Calculated properties

formula & symmetry & system & theory & remark & result \\
\hline
α-cristobalite SiO2(101) with 4.9 Q³ silanols/nm² & - & N atom (in C4H11N2, which has no bond to the surface; bonded to H and 2 C; donating an H bond to O; N-C 1.32 to 1.46 Å) of reacted N,N'-dimethylacetamidine (turned into C4H11N2 (with H from the slab, with no bond to the surface)), θ = 0.61 nm⁻² & PBEsol ΔSCF on r2SCAN+rVV10 geometries & not checked against measurements; other products may be lower & core-level N 1s binding-energy shift (relative to N bonded to H and 2 C in gaseous HMe-amd) 0.59 eV \\
wurtzite AlN & P63mc & O on N's site next to a vacancy of N, charge 0, atom: N with 4 Al at 1.88 to 1.93 Å, 3.0 Å from the defect & r2SCAN ΔSCF & such values missed their lab check & ΔBE(N 1s) vs. defect-free bulk 0.00 eV; N 1s BE shift due to initial-state effects, relative to the perfect lattice 0.19 eV; ΔE_B(N 1s) due to final-state effects (vs. the pristine host) -0.19 eV \\